formula  symmetry  method  formation energy per atom [eV per atom]
Al$_{10}$Ni$_5$Fe$_4$  I4/m, #87  r2SCAN meta-GGA  -0.5
Sr17O16(O2)  P-6m2  r2SCAN meta-GGA  -2.8
silicon dicarbide  P4$_1$2$_1$2, #92  HSE06 hybrid DFT  0.2
Mn4Pd9In3  I4/mmm  r2SCAN meta-GGA  -0.5